{"formula": "HfSi2O6", "sg": "C222", "case": "on the lattice of TiSi2O6", "xc": "PBE", "remark": "doubtful", "directionally averaged hole effective mass (harmonic mean) [m₀]": 1.742}
{"formula": "K6Si2O7", "sg": "#14", "case": "uniaxial [010] strain of +2.4%, laterally clamped", "xc": "LDA", "remark": "doubtful", "directionally averaged hole effective mass (harmonic mean) [m₀]": 8.297}
{"formula": "KNaBi2Hf4O12", "sg": "#25", "case": "-1% isotropic strain within the (100) plane", "xc": "PBEsol", "directionally averaged hole effective mass (harmonic mean) [m₀]": 1.732, "mean in-plane stress (negative in compression) [GPa]": -2.726}
{"formula": "Mg2CdHg2Se5", "sg": "I-4m2", "xc": "LDA", "directionally averaged hole effective mass (harmonic mean) [m₀]": 0.143, "modulus of rigidity (Hill average) [GPa]": 15.24, "isotropic Young's modulus in the Voigt–Reuss–Hill (VRH) scheme [GPa]": 41.82, "elastic stiffness constant C11 [GPa]": 81.57, "elastic stiffness constant C12 [GPa]": 35.92}
{"formula": "ScB4N5", "sg": "R3m", "case": "on the lattice of AlB4N5", "xc": "PBE", "directionally averaged hole effective mass (harmonic mean) [m₀]": 1.939}
{"formula": "HfZrO4 (HZO)", "sg": "#7", "case": "at a pressure of 4 GPa", "xc": "PBE", "remark": "doubtful", "directionally averaged hole effective mass (harmonic mean) [m₀]": 2.537}
{"formula": "NaK3S2", "sg": "Fd-3m", "xc": "LDA", "directionally averaged hole effective mass (harmonic mean) [m₀]": 2.539, "elastic stiffness constant C11 [GPa]": 19.94, "elastic stiffness constant C12 [GPa]": 24.04, "elastic stiffness constant C44 [GPa]": 16.15}
{"formula": "ScGaGeSiO7", "sg": "#1", "case": "-3% biaxial strain in (001), no Poisson relaxation", "xc": "PBEsol", "directionally averaged hole effective mass (harmonic mean) [m₀]": 1.607, "strain energy [meV per atom]": 22.13, "mean in-plane stress (negative in compression) [GPa]": -10.89}